{"formula": "MgZn3Se2Te2", "sg": "Cm", "xc": "GLLB-SC", "m_e* [m₀]": 0.17}
{"formula": "cadmium mercury zinc telluride CdHgZn5Te7", "sg": "R3m", "xc": "r2SCAN", "m_e* [m₀]": 0.09}
{"formula": "strontium mercury fluoride SrHgF4", "sg": "P4/mmm", "xc": "BLYP", "m_e* [m₀]": 0.51}
{"formula": "bismuth scandium sulfide BiScS3", "sg": "P21/m", "xc": "r2SCAN", "m_e* [m₀]": 1.05}
{"formula": "Pb6ZnS2Se5", "sg": "R3m", "xc": "r2SCAN", "m_e* [m₀]": 0.76}
{"formula": "copper aluminum indium oxide CuAl4InO8", "sg": "R3m", "xc": "PBEsol", "m_e* [m₀]": 0.41}
{"formula": "LuFCl2", "sg": "C2/c", "xc": "PBEsol+U", "m_e* [m₀]": 0.93}
{"formula": "Cs3WO3F3", "sg": "R3", "xc": "MGGAC", "remark": "doubtful", "m_e* [m₀]": 4.06}
{"formula": "lithium gold arsenide LiAuAs2", "sg": "C2/m", "xc": "r2SCAN", "m_e* [m₀]": 0.24}
{"formula": "barium titanium nitride BaTiN2", "sg": "P4/nmm", "xc": "PBEsol", "remark": "doubtful", "m_e* [m₀]": 0.22}
{"formula": "ZnInGaTe2Se2", "sg": "C2", "xc": "N12", "m_e* [m₀]": 0.11}
{"formula": "ordered Ag2Te0.5Se0.5", "sg": "P4mm", "xc": "r2SCAN+D3(BJ)", "m_e* [m₀]": 0.21}
{"formula": "lutetium yttrium oxide Lu5YO9", "sg": "P3m1", "xc": "PBEsol", "m_e* [m₀]": 0.42}
{"formula": "PbCaF4", "sg": "I41/amd", "xc": "PBEsol", "m_e* [m₀]": 0.90}
{"formula": "Zn5NiO6", "sg": "C2/m", "xc": "PBEsol", "m_e* [m₀]": 0.21}
{"formula": "rubidium lithium iridium chloride Rb2LiIrCl6", "sg": "I4/m", "xc": "PBEsol", "remark": "doubtful", "m_e* [m₀]": 0.79}
{"formula": "bismuth niobium oxide BiNbO4", "sg": "Cmc21", "xc": "PBEsol", "remark": "doubtful", "m_e* [m₀]": 0.78}
{"formula": "Be4Zn2S3Se3", "sg": "P3m1", "xc": "r2SCAN+SOC", "m_e* [m₀]": 0.43}
{"formula": "MgZn5Se4Te2", "sg": "P31m", "xc": "PBEsol", "m_e* [m₀]": 0.12}
{"formula": "AlB3P2As2", "sg": "Cmm2", "xc": "r2SCAN", "m_e* [m₀]": 0.47}
{"formula": "KAuICl", "sg": "R3m", "xc": "WC", "m_e* [m₀]": 0.60}
{"formula": "strontium calcium indium oxide SrCaIn4O8", "sg": "F-43m", "xc": "PBEsol", "m_e* [m₀]": 0.30}
{"formula": "strontium cadmium fluoride SrCd2F6", "sg": "P-31m", "xc": "optB88-vdW", "m_e* [m₀]": 0.55}
{"formula": "LaHfNbO6", "sg": "P-31c", "xc": "r2SCAN+D3(BJ)-ATM", "remark": "doubtful", "m_e* [m₀]": 3.21}